Calculated properties

zincblende zinc sulphide (F-43m, #216), under uniaxial strain of +3% in the [110] direction by hybrid DFT (HSE06) → computed E_gap 3.25 eV; vs expt.: unstrained ZnS (sphalerite, F-43m): band gap 3.7 eV (0 K)
InZnGaAl2 (I4mm) by DFT (r2SCAN) → electron-phonon resistivity at 300 K 13.4 μΩ·cm